Calculated properties

We ran DFT-PBEsol on Cs2RbMg3H9 (#166) and found that its mean atomic volume is 15.6 Å3/atom.
We ran DFT-HSE06 on InGa4N2As3 (#160) and found that its mean atomic volume is 19.0 Å3/atom.